Computed values

ZnHg2S2Se (P3m1), (11-20) surface, 6.2 Å film by PET-OMat-S (machine-learned potential) -> surface energy per unit area 0.18 J/m2
Ni2TlS2 (nickel thallium sulfide) (#139), (1 0 1) surface plane, 7.1 Å film by PET-MAD-S 1.6 (machine-learned potential) -> surface energy per unit area 0.44 J/m2
ZrGa2-type TiAl2 (1 0 0), 3.9 Å film by DFT-PBE -> surface energy per unit area 1.72 J/m2
intermetallic TaW2 (0 0 1) (#69), 13.5 Å film by DFT-PBEsol -> surface energy per unit area 3.50 J/m2
wurtzite CdTe (10-10), 16.2 Å film by PET-OMat-S+D3(BJ) (machine-learned potential) -> surface energy per unit area 0.33 J/m2
CeTiS2 (R-3m), (11-20) surface, 3.7 Å film by MACE-MPA-0 (machine-learned potential) -> surface energy per unit area 0.82 J/m2
AlPO4 (0 0 1) (#4), 4.5 Å film by PBE+D3(BJ) -> surface energy per unit area 0.61 J/m2
PtNiGe2 (platinum nickel germanide) (#31), (1 0 0) surface plane, 5.4 Å film by vdW-DF-cx (remark: doubtful: it includes the strain energy of another functional's geometry) -> surface energy per unit area 1.65 J/m2
Cd3SeTe2 (0 1 0) (#44), 6.7 Å film by DFT-r2SCAN -> surface energy per unit area 0.30 J/m2
KO3Br (11-20) (#160), 11.8 Å film by SevenNet-0+D3(BJ) (machine-learned potential) -> surface energy per unit area 0.27 J/m2
GeSi4C (11-20) (#156), 5.5 Å film by DFT-PBE (remark: doubtful: it includes the strain energy of another functional's geometry) -> surface energy per unit area 0.99 J/m2
intermetallic Mn3Ir (0001) (#194), 8.0 Å film by DFT-PBE (remark: doubtful: it includes the strain energy of another functional's geometry) -> surface energy per unit area 2.64 J/m2
θ-TaN (P-6m2), (11-20) surface, 5.9 Å film by DFT-PBE -> surface energy per unit area 3.02 J/m2
Ga3AsSb2 (1 0 0) (#119), 8.5 Å film by DFT-PBEsol -> surface energy per unit area 0.58 J/m2
LaB6 (Pm-3m), (111) surface, 4.8 Å film by r2SCAN+rVV10 (remark: doubtful: it includes the strain energy of another functional's geometry) -> surface energy per unit area 1.91 J/m2
CaV2O6 (C2/m), (110) surface, 10.4 Å film by PET-MAD-S 1.6 (machine-learned potential) -> surface energy per unit area 0.55 J/m2
OsSe2 (osmium selenide) (#58), (0 1 0) surface plane, 14.9 Å film by DFT-PBEsol -> surface energy per unit area 1.40 J/m2
In (Im-3m), (110) surface, 13.2 Å film by PET-OMat-S (machine-learned potential) -> surface energy per unit area 0.27 J/m2; vs observed: In (I4/mmm): mean surface energy = 0.674 J/m² (high temperature, near melting point)
tetragonal SiS2 (1 1 0) (#122), 17.1 Å film by DFT-PBEsol (remark: doubtful: it includes the strain energy of another functional's geometry) -> surface energy per unit area 0.79 J/m2
Na2MnN2 (sodium manganese nitride) (#164), (11-20) surface plane, 4.5 Å film by PET-OMat-S (machine-learned potential) -> surface energy per unit area 0.17 J/m2
HfZrO4 (hafnium zirconium oxide) (#59), (1 0 0) surface plane, 5.4 Å film by DFT-PBEsol (remark: doubtful: it includes the strain energy of another functional's geometry) -> surface energy per unit area 1.97 J/m2
SiO2 (0 1 0) (#33), 7.1 Å film by PET-OMAD-S (machine-learned potential) -> surface energy per unit area 1.99 J/m2; vs observed: SiO2 (phase not stated): mean surface energy = 0.307 J/m² (silica)
intermetallic PdNiAl3 (11-20) (#156), 8.1 Å film by PET-OMat-S (machine-learned potential) -> surface energy per unit area 1.42 J/m2
TiMoSi2 (titanium molybdenum silicide) (#31), (1 0 0) surface plane, 7.9 Å film by DFT-PBEsol -> surface energy per unit area 2.20 J/m2
Na3VO4 (I-42m), (100) surface, 10.0 Å film by DFT (LDA) (remark: doubtful: it includes the strain energy of another functional's geometry) -> surface energy per unit area 0.88 J/m2
intermetallic WMo2Ni2 (1 0 0) (#12), 4.0 Å film by DFT-PBE -> surface energy per unit area 2.59 J/m2
α′-Ag3In (Pm-3m), (111) surface, 12.2 Å film by DFT-PBE -> surface energy per unit area 0.57 J/m2
body-centered cubic K (1 1 1), 7.5 Å film by DFT-PBE (remark: doubtful: it includes the strain energy of another functional's geometry) -> surface energy per unit area 0.13 J/m2; vs observed: K (bcc, Im-3m): mean surface energy = 0.149 J/m²
intermetallic Nb2WMo2 (1 0 0) (#12), 13.0 Å film by PET-MAD-S 1.6 (machine-learned potential) -> surface energy per unit area 2.69 J/m2
L12 Cu3Au (Pm-3m), (111) surface, 4.3 Å film by optB86b-vdW (remark: doubtful: it includes the strain energy of another functional's geometry) -> surface energy per unit area 1.41 J/m2
Ti4CN3 (1 1 0) (#123), 6.3 Å film by PET-OMat-S (machine-learned potential) -> surface energy per unit area 1.21 J/m2
perovskite CdSnO3 (0 0 1), 8.2 Å film by DFT-PBE (remark: doubtful: it includes the strain energy of another functional's geometry) -> surface energy per unit area 0.90 J/m2